Computed values

RPBE//r2SCAN+rVV10 run on MoS2 monolayer with an H adatom density of 8.6 nm⁻², reaction H(g) → H(surface), surface area of 1.40 nm² per cell (remark: not checked against measurements; a rebuilt layer, which a real surface needn't reach) finished: mean reaction energy between zero coverage and this coverage = -1.30 eV
r2SCAN+rVV10 run on antipolar orthorhombic (Pbca) ZrO2 with Al on 12.5% of the cation sites, Ti on 6.25% of the cation sites and compensating vacancies on 3.12% of the O sites, stress-free, one quasi-random Zr26Al4Ti2O62 cell finished: Al effective coordination number = 5.1, d_mean(Al), bond length = 1.903 Å, Zr effective coordination number = 6.7, d_mean(Zr), bond length = 2.141 Å, Ti effective coordination number = 5.1, d_mean(Ti), bond length = 1.951 Å
r2SCAN+rVV10 run on bare W(110) surface, reaction C3H9Si* + H2O → C3H10OSi + H* at a full inhibitor layer of chlorotrimethylsilane (bound by SiMe3Cl → SiC3H9* + Cl*; 2.0 per nm²), A = 1.48 nm² per cell (remark: this method missed its lab check on layers' densities and losses) finished: ΔE_rxn (separated reactants → adsorbed products) = -1.40 eV, energy of the separated products relative to the separated reactants = -0.21 eV, E_des of the gaseous product = 1.19 eV
r2SCAN-D4//ωB97X-D3(BJ) run on the gas-phase dissociation Al(NH2)2 → Al(NH2) + NH2 (remark: not checked against measurements) finished: bond strength (BDE, 0 K) = 2.78 eV
HSE06 run on polar orthorhombic ZrO2 (space group 29) with cation-site Co at 6.25% and compensating O vacancies on 3.12% of the O sublattice, fully relaxed, one Zr30Co2O62 special quasirandom structure (SQS), single-domain, x_1 along the long axis and x_3 along P, with P referenced to fluorite (remark: not checked against measurements) finished: piezoelectric charge constant d33 = -0.7 pm/V, piezoelectric charge constant d31 = -4.3 pm/V, piezoelectric charge constant d32 = -3.1 pm/V, piezoelectric charge constant d15 = -4.3 pm/V, piezoelectric charge constant d24 = 6.9 pm/V, film piezoelectric modulus d33,f under substrate clamping, along c = -2.77 pm/V
HSE06 (partly with r2SCAN force constants) + T-matrix and Boltzmann transport run on β-Ga2O3 in C2/m, Cu on Ga's site, octahedral Ga site, neutral, 2 unpaired electrons, 1e20 defects/cm³, averaged over directions (remark: the same calculation in r2SCAN missed its lab check; leaves out scattering by the defect's spin or reorientation) finished: lattice thermal conductivity (T = 300 K, boundary mean free path Λ_b = 20 nm) = 5.51 W/(m·K), lattice thermal conductivity (T = 300 K, boundary mean free path Λ_b = 100 nm) = 8.84 W/(m·K), lattice thermal conductivity (T = 300 K, boundary mean free path Λ_b = 1000 nm) = 13.2 W/(m·K)
optB88-vdW//rev-vdW-DF2 run on Ni(iPr-amd)2 adsorbed on Ni/Si-terminated NiSi(111), iPr-amd: N,N'-diisopropylacetamidinate (remark: the same calculation in rev-vdW-DF2 missed its lab check on binding energies) finished: harmonic Gibbs free energy of adsorption at 10 Pa and 200 °C = -2.05 eV, harmonic Gibbs free energy of adsorption at 10 Pa and 300 °C = -1.69 eV, harmonic Gibbs free energy of adsorption at 10 Pa and 400 °C = -1.33 eV
r2SCAN+rVV10 run on Si(111) with a single hydrogen atom chemisorbed on each first-layer silicon atom, etch step (*Si)SiF3 + HCl(g) → *SiH + SiClF3(g) (HCl breaking the last Si-Si back bond), simulation cell of 1.15 nm² (remark: not checked against measurements) finished: adsorption energy of the pre-reaction complex (negative if exothermic) = -0.19 eV, energy of the separated products relative to the separated reactants = -0.68 eV, energy of the adsorbed products relative to the separated reactants = -0.86 eV, desorption energy E_des of the volatile product = 0.18 eV